Calculated properties

compound & symmetry & case & functional & remark & result \\
\hline
Ge4SeSnTe4 & #160 & - & r2SCAN+SOC & The undoped crystal's own electrons and holes change the coefficient by 10 μV/K or more up to 10¹⁸ per cm³ at 600 K and up to 10¹⁹ at 900 K, and the second set's often at heavier doping and lower temperature too. Those values hang on the gap, and on giving electrons and holes the same relaxation time. r2SCAN usually makes a gap too narrow. HSE06 gives these bands a gap of 0.61 eV & intrinsic c-axis thermopower at 300 K -402 uV/K; intrinsic c-axis thermopower at 600 K -190 uV/K; intrinsic c-axis thermopower at 900 K -105 uV/K \\
stannite-type CuInSe4Zn2 & - & - & r2SCAN meta-GGA & - & hole polaron effective mass 0.80 m_e \\
Rb3NpPu2S6 & C2/m & - & r2SCAN+rVV10 shifted to the HSE06 gap & - & birefringence Δn at 589 nm 1.486 \\
CaGeIr2Si & #107 & - & r2SCAN meta-GGA & - & electric field gradient V_zz at Ir -5.44 ×10²¹ V/m²; EFG asymmetry (Ir) 0.70 \\
Pd2Pt5Rh & #69 & - & r2SCAN+SOC & - & magnetic anisotropy constant K 5.00 MJ/m³; anisotropy energy E_ani 3.8 meV per magnetic atom; magnetocrystalline anisotropy field μ₀H_A 31 T; κ (magnetic hardness) 6.23; theoretical (BH)_max 32 kJ/m³ \\
Bi3Na3PaTe8 & #166 & - & r2SCAN+rVV10 & - & mean net atomic charge of Na from Bader analysis 0.85 e; mean net atomic charge of Bi from Bader analysis 0.90 e; mean net atomic charge of Pa from Bader analysis 1.92 e; mean net atomic charge of Te from Bader analysis -0.89 e \\
BaCaCoLa2 & #123 & - & r2SCAN+SOC & - & orbital magnetic moment of calcium with spins along c 0.003 μ_B; orbital magnetic moment of cobalt with spins along c 0.039 μ_B; m_L(Ca) with spins along the a direction 0.000 μ_B; m_L(Co) with spins along the a direction 0.045 μ_B \\
KFeAuI5 & C2/c & - & r2SCAN+SOC & - & Fe orbital moment for magnetization along [−0.45 0 1] 0.104 μ_B \\
Ag2CdO4 & #88 & - & GW (G₀W₀@r2SCAN) & - & computed VBM–CBM gap 1.72 eV \\
AlIr2La2Mg & #72 & Ir-193 Moessbauer spectrometry & r2SCAN meta-GGA & - & Ir Mössbauer ΔE_Q -2.88 mm/s; electric field gradient V_zz at Ir -18.2 ×10²¹ V/m²; EFG asymmetry (Ir) 0.38 \\
GeIrY & #62 & - & r2SCAN meta-GGA & - & electric field gradient V_zz at Ir 13.6 ×10²¹ V/m²; EFG asymmetry (Ir) 0.88; abs(C_Q) for Ir 269 MHz; Ir NQR frequency ν_NQR (highest line) 151 MHz \\
NiV2Se5 & Cmcm & - & r2SCAN meta-GGA & - & mean spins by Hirshfeld partitioning (V) 0.90 μB \\
I4/mmm HfH2(101) deposited on P-3m1 SiTe2(10-10) & - & - & r2SCAN+rVV10 & the work of separation missed its lab check & CPD -1.49 eV \\
GaMo6Ru & #200 & - & r2SCAN meta-GGA & - & energy of the lowest-lying plasmon 18.28 eV \\
PdRhSnTi & #119 & - & r2SCAN meta-GGA & - & T_C 111 K; T_ord (mean field) 117 K; Curie–Weiss θ 117 K; magnon bandwidth W 81 meV \\
shcherbinaite (O5V2) & - & Mo_V center, in the growth that favours it most & r2SCAN+rVV10 with HSE06 band edges & further charges may be stable & E_f(q = +1, E_F = E_VBM) -2.27 eV; E_f(q = 0, E_F = E_VBM) 0.45 eV \\
2H-Se2W & - & Pd_W center & r2SCAN+rVV10 with HSE06 band edges & - & double acceptor level (-1/-2) above E_v 1.39 eV; double acceptor level (-1/-2) below E_c 0.11 eV \\
P-62m Pd2Si(10-10) deposited on C2/m CuAl(11-2) & - & - & r2SCAN+rVV10 & - & work per unit area to separate the interface into two free surfaces 2.88 J m⁻²; shortest interatomic distance across the interface 2.36 Å; CPD 0.44 eV \\
AuClCs3 & #11 & - & r2SCAN+rVV10 & - & net magnetic moment μ 0.00 μ_B/atom \\
Pd3Te4 & C2/m & - & r2SCAN meta-GGA & - & energy of the lowest-lying plasmon 17.33 eV \\
Bi8AuAsCl9 & P21/c & - & r2SCAN+rVV10 & - & electric field gradient V_zz at Au -25.0 ×10²¹ V/m²; EFG asymmetry (Au) 0.03; abs(C_Q) for Au 331 MHz; Au NQR frequency ν_NQR (highest line) 165 MHz \\
Ge2NbNi & #129 & - & r2SCAN+SOC & - & magnetic anisotropy constant K 0.22 MJ/m³; anisotropy energy E_ani 0.083 meV per magnetic atom \\
AuNbTa2 & #65 & - & r2SCAN meta-GGA & - & electric field gradient V_zz at Au -24.7 ×10²¹ V/m²; EFG asymmetry (Au) 0.57; abs(C_Q) for Au 327 MHz; Au NQR frequency ν_NQR (highest line) 172 MHz \\
Ti6AlBi & Amm2 & Ti 2p core level, reference: titanium, in space group 194 & r2SCAN meta-GGA & - & XPS chemical shift -0.25 eV; screening contribution to the core-level shift 0.05 eV \\